Calculations on Rb$_{3}$CaPb$_{2}$F$_{9}$ (No. 164) with r2SCAN shifted to the HSE06 gap yield a zero-frequency electronic refractive index of 1.57, a high-frequency relative permittivity of 2.48, a 589 nm refractive index of 1.60, a birefringence in the long-wavelength limit of 0.003, a Δn at 589 nm of 0.003 and a ν$_{d}$ of 35. Calculations on Ag3TaSe4 (P-43m) with r2SCAN+rVV10 shifted to the HSE06 gap yield a zero-frequency electronic refractive index of 2.42, a high-frequency relative permittivity of 5.84, a 589 nm refractive index of 2.62, an energy at which direct absorption first reaches 1 per micrometre of 2.99 eV, a calculated absorption onset relative to the band gap of 0.49 eV and an energy at which direct absorption first reaches 10 per micrometre of 3.15 eV.